According to r2SCAN meta-GGA, interstitial O near the interfaces of the Hf0.5Zr0.5O2/SiO2/Si(001) structure (2.6 Å into the amorphous SiO2 from interface 4, the lower (001) face of Si against SiO2, bonded to 1 O + 1 Si at charge 0, Fermi level at the VBM of Si, against O2 molecules) (remark: one site in one model; not converged with the cell's size; not checked against measurements) has a formation energy of the 0 charge state of 0.69 eV. According to ωB97M-V//ωB97X-D3(BJ), the bimolecular gas-phase insertion step GeH2 + MoO2Cl2 → MoO2(GeH2Cl)Cl has an Eckart transmission coefficient for the highest-energy transition state at 100 °C of 1, an Eckart transmission coefficient for the highest-energy transition state at 200 °C of 1, an Eckart transmission coefficient for the highest-energy transition state at 300 °C of 1 and an Eckart transmission coefficient for the highest-energy transition state at 400 °C of 1. According to r²SCAN+rVV10, the etch step (*Ge)3GeH + CF3(g) → (*Ge)3Ge• + CHF3(g) (CF3• taking H) on H-covered Ge(111) with one adatom bound to each topmost Ge (in-plane cell area of 1.25 nm²) has a ZPE(adsorbed reactant state) − ZPE(separated reactants) of 0 eV and a vibrational zero-point energy of the separated products relative to that of the separated reactants of 0.15 eV. At the r2SCAN meta-GGA level, an O atom (bonded to 2 Ga and 1 Zn; 3.90 Å from the defect) at interstitial H (charge -1; as a hydroxyl; nearest metals Zn at 2.5 Å, Ga at 2.5 Å, Ga at 2.5 Å, Ga at 2.6 Å and Ga at 2.8 Å) in amorphous oxide of Ga and Zn in the atomic ratio 5:1 (remark: such values missed their lab check; a learned potential made the glass; metals trap two of the electrons; includes a lasting rearrangement of the glass) shows a ¹⁷O C_Q of 5.35 MHz and a quadrupole asymmetry parameter η of 0.46. According to HISS, a magnesium-for-gallium substitution paired with a nitrogen vacancy in hexagonal gallium mononitride (net spin moment: 1 μB for charge +1, 0 μB for charge 0) (remark: one charge is never the lowest (negative U); such values missed their lab check) has a photon energy of vertical emission on electron capture at charge +1, if radiative of 1.76 eV, a vertical excitation energy from the defect level to the CBM, initial charge state 0 of 3.79 eV, a vertical optical emission energy, defect to valence band, charge 0 before capture of 0.27 eV and a Franck-Condon photoionization energy for hole release from charge +1 of 2.30 eV. According to rev-vdW-DF2, HCOO on Ru(10-15) in the presence of preadsorbed EtCp (1.8 ligands/nm²) (A = 1.69 nm²) (remark: this method missed its lab check on clean surfaces; the clean surface's cell may differ in width) has a change in adsorption energy relative to the clean surface (positive = weaker binding) of -0.12 eV. At the DFT (PBEsol) level, Cl GB diffusion, Σ5 (001) twist boundary in fcc Cu (remark: the same calculation in r2SCAN missed its lab check) shows a total activation energy for diffusion along [310] of 0.97 eV and a total activation energy for diffusion along [-130] of 0.97 eV. At the CCSD(T)//ωB97X-D3(BJ) level, the vapor-phase conversion of GeH4 and SiH2I2 into GeH3I and SiH3I by exchange of ligands (remark: not checked against measurements) shows a ΔH of reaction at 298 K of 2.6 kJ/mol. According to HSE06 on r²SCAN geometries, a Ga atom (bonded to 5 O; 3.79 Å from the defect) at an O vacancy holding one H (charge +1; as H on metal; the missing O was bonded to 3 Ga; nearest metals Ga at 1.8 Å, Ga at 2.2 Å, Ga at 2.3 Å, Ga at 3.1 Å and Ga at 3.6 Å) in amorphous Ga2O3 (remark: such values missed their lab check; a learned potential made the glass) has a NQCC C_Q for Ga-71 of 12.1 MHz. At the r2SCAN meta-GGA level, a ruthenium-for-indium substitution in zinc-blende indium monophosphide (F-43m) (charge +1, atom: In with 4 P at 2.55 to 2.63 Å, 4.1 Å from the defect) shows an In Bader charge q (ground state) of 0.81 e and a shift in the QTAIM atomic charge of In from its value in the defect-free crystal of -0.01 e. At the r2SCAN meta-GGA level, a mercury-for-germanium substitution in argutite (germanium(IV) oxide) (net spin moment: 2 μB for charge 0, 1 μB for charge -1) (remark: such barriers missed their lab check, and real ones can be far lower) shows a nonradiative electron capture barrier in the Marcus approximation, charge state 0 before capture of 0.18 eV, a classical activation energy for hole capture at charge -1, from the CC diagram of 0.03 eV and a Marcus hole-capture barrier, q = -1 of 0.03 eV. At the DD-PBE0 on HSE06 geometries level, a gold-for-aluminum substitution in wurtzite aluminium nitride (charge +1, spin 3/2, about C3v symmetry, nucleus: Al with 4 N at 1.87 to 1.91 Å, 3.15 Å from the atom with the most spin, mean of 3 alike) shows an aluminum-27 nuclear quadrupole coupling eQV_zz/h of 5.27 MHz and a local spin population from Voronoi analysis of 0.004 electrons. According to r²SCAN+rVV10 on rescaled r²SCAN geometries, Br trapped at a vacancy in Pt (Fm-3m) (Br next to 12 Pt) (remark: not checked against measurements; run without spin, though r2SCAN would give the crystal moments; the small cell strains the interstitial, raising its energy) has an interstitial Br–vacancy binding energy without zero-point correction (positive = attractive) of 4.78 eV and a vacancy trap binding energy for the bromine interstitial (attraction positive, r2SCAN ZPVE included) of 4.81 eV. According to r²SCAN on r²SCAN+rVV10 geometries, the reaction C-C + HBr → C-Br + H-C of one molecule with one C-C bond in hydrogen-containing amorphous carbon (36 at.% H, cell formula C96H54) (mean from a sample of 2 typical bonds) (remark: barely checked against measurements; the glass is a bond-switching model; probably about 0.2 eV too low, to judge by coupled cluster on molecules; many such bonds gave no path; at some sites the product is barely a minimum) has a TS energy (relative to the isolated molecule and bare glass) of 3.69 eV and an ETS − E(lowest state of the molecule beside the bond) of 2.21 eV. According to HSE06 on r²SCAN geometries, an In atom (bonded to 5 O at 2.08 to 2.20 Å) in amorphous oxide of In and Zn in the atomic ratio 5:1 (pristine, quenched model 6) (remark: such values missed their lab check, which had only other elements; a learned potential made the glass) has a quadrupole coupling constant C_Q of ¹¹⁵In of 232 MHz. At the r2SCAN meta-GGA level, (001) cleavage of ruthenia (P42/mnm) (rutile structure, cleaved between atomic layers 1.55 Å apart, both surfaces terminated by Ru and O) (remark: not checked against measurements; alternating moments, which are left out, would lower it) shows an ideal work of separation W_sep to create two unrelaxed surfaces of 5.23 J/m², a σ_max of the rigid traction–separation curve of 46.7 GPa, a separation δ at maximum traction of 0.41 angstrom and an unrelaxed cleavage energy per broken bond of 1.64 eV. At the DLPNO-CCSD(T)/CBS//B3LYP-D4 plus ωB97M-V/SMD solvation level, H3O⁺-assisted hydrolysis of GeH3–SiH3 (a cluster mimicking SiGe) at the Ge–Si bond in water (3 more waters included explicitly, 1 mol dm⁻³ etchant, proceeds directly with no adduct) (remark: this method missed its lab check) shows a free energy of the pre-reaction complex with respect to the isolated reactants at 25 °C of 35.3 kJ/mol, a Gibbs free energy of the transition state (Ge–O formation, Ge–Si cleavage, 2 H transfers) relative to the separated reactants at 25 °C of 215.3 kJ/mol and a Gibbs free energy of the product complex relative to the separated reactants at 25 °C of 31.1 kJ/mol. At the optB86b-vdW on r²SCAN geometries level, dissolved Re in MoN (Pnma) (rich limits set by the pure elements or spontaneous vacancies, ignoring other compounds) (remark: the same calculation in r2SCAN missed its lab check; the perfect host can distort, which makes this less sure; this route is in doubt) shows an equilibrium activation energy Q for diffusion via Mo vacancies in the Mo-rich limit, measured from its lowest-energy site of 3.82 eV and an equilibrium Ea for Mo-vacancy-assisted diffusion from the ground-state site, N-rich of 2.75 eV. At the HSE06 ΔSCF on r²SCAN geometries level, an O atom (neighbours Zn at 2.11 Å (which has 4 O), In at 2.14 Å (6 O), In at 2.23 Å (5 O), In at 2.26 Å (5 O)) in amorphous In-Zn oxide (In:Zn = 1:1) (defect-free, quenched sample 7) (remark: not checked against measurements; a learned potential made the glass) shows an O 1s XPS binding energy shift vs. the mean over O atoms in the defect-free film of 0.28 eV. At the r²SCAN on HSE06 geometries level, F on O's site next to Ti on Hf's site in HfSiO4 (I41/amd) (charge 0, spin 1/2, about Cs symmetry, nucleus: O with 1 Si at 1.63 Å, 1 Ti at 2.20 Å and 1 Hf at 2.21 Å, 2.2 Å from the atom with the most spin) (remark: in a test radical the isotropic part was over 25% off the all-electron value) shows an isotropic ¹⁷O HFCC of 1.92 MHz and an anisotropic ¹⁷O hyperfine coupling constant b (A∥ = a + 2b) of -0.79 MHz. According to RPBE//rev-vdW-DF2, surface dissociation of Al(C2H5)(acac)* into Al(C2H5)* and acac* on Al-terminated Ni2Al3(10-11) (acac: acetylacetonate) has an ETS − EIS, with the adsorbed reactant as initial state of 1.16 eV. At the PBE0-D3(BJ)//ωB97X-D3(BJ) level, the gas-phase formation of ScClI2 and HCl from ScCl2I and HI by protonolysis (remark: the same calculation in ωB97M-V missed its lab check on transition metals' reaction enthalpies) shows a ΔH of reaction at 298 K of 8.6 kJ/mol. According to r2SCAN meta-GGA, an O atom (bonded to 3 In; to 4 In without the defect; 2.61 Å from the defect) at an O vacancy (charge +2; the missing O was bonded to 2 In and 1 Zn; nearest metals Zn at 1.5 Å, In at 2.1 Å, Zn at 2.7 Å, In at 2.9 Å and Zn at 3.1 Å) in amorphous oxide of In and Zn in the atomic ratio 2:1 (remark: such values missed their lab check; a learned potential made the glass) has a ¹⁷O C_Q of 2.39 MHz and a quadrupole asymmetry parameter η of 0.64. According to HSE06-D3(BJ)//r²SCAN+rVV10, the reaction O-GaEt2* + H2O2 → O-GaEt(OEt)* + H2O (oxidant's insertion; following O-H* + GaEt3 → O-GaEt2* + C2H6; the grafted Ga is bonded to one O and one OH of the surface) on α-cristobalite SiO2(101) with a single-silanol surface concentration of 4.9 × 10¹⁴ cm⁻² (simulation cell of area 1.63 nm²) has a theoretical E_gap (thin slab, incl. surface states, before reaction) of 5.45 eV, a vacuum-aligned highest occupied eigenvalue of the initial slab of -6.72 eV, an energy of the slab's lowest unoccupied state relative to the vacuum level before reaction of -1.28 eV, a theoretical HOMO–LUMO gap of the thin slab after reaction (including surface states, any gaseous by-product removed) of 6.18 eV, an energy of the slab's highest occupied state with respect to vacuum after reaction and desorption of any gaseous byproduct of -7.38 eV and an E_LUMO − E_vac of the slab after reaction, with any gaseous byproduct removed of -1.20 eV.